DFT results

Calculations on silicon-site vanadium in Na2CdSiSe4 (I-4) (substituted fraction x = 1/4) with PBEsol yield a theoretical occupied-unoccupied gap of 0.048 eV. Calculations on a (100)-oriented film of BaCoSi2 (ca. 10 Å thick, in the ordered crystal's own setting, outermost Ba sites occupied by Ca) with HSE06 yield a DOS near E_F (about ±0.2 eV) of 0.394 states/eV per atom. Calculations on the Ag(Na) defect (site 1 of 2) in Na2Li2NpO5 (Cm) (substituted fraction x = 1/8) with PBEsol yield a net μ_spin per cell of 4 μB and a largest single-site spin moment (m_max) of 0.918 μB. With r2SCAN, we obtain for the Cu(Zn) defect (site 4 of 6) in Zn6S3Se2Te (P3m1) (substituted fraction x = 1/18) a theoretical maximum bandgap in the neighbourhood of the Fermi energy of 1.156 eV and a theoretical occupied-unoccupied gap of 0.000 eV.